Calculations on B2Al3P3Sb2 (space group R3m, rhombohedral) with PET-OMAD-S (machine-learned potential) yield a bulk modulus of 82 GPa.

Calculations on SrRhGa (space group P4/nmm, tetragonal) with HISS yield a bulk modulus of 39 GPa.

With PBEsol, we obtain for Hf2TiRu3Fe3Ge3 (space group Imm2, orthorhombic) a bulk modulus of 228 GPa.

With r2SCAN, we obtain for Zn2CoSn (space group P63/mmc, hexagonal) a bulk modulus of 112 GPa.

With PBEsol, we obtain for Rb2LaYO4 (space group P2/m, monoclinic) a bulk modulus of 79 GPa.

Calculations on zinc-blende AlP (space group F-43m) with AFQMC yield a bulk modulus of 94 GPa. As measured, AlP (F-43m) has a bulk modulus of 95 GPa.

With r2SCAN, we obtain for Ru3ZrSi2 (space group P-3m1, trigonal) a bulk modulus of 247 GPa.

With r2SCAN, we obtain for In2STe2 (space group Imm2) a bulk modulus of 20 GPa.

Calculations on Al3GaN2P2 (space group Cmm2, orthorhombic) with PET-OMat-S (machine-learned potential) yield a bulk modulus of 113 GPa.

Calculations on HfNiPb (space group F-43m) with PBEsol yield a bulk modulus of 130 GPa.

Calculations on Sc2Te3 (space group C2/c, monoclinic) with PBEsol yield a bulk modulus of 41 GPa.

Calculations on Ti3Si4C7 (space group R3m, rhombohedral) with SevenNet-0 (machine-learned potential) yield a bulk modulus of 198 GPa.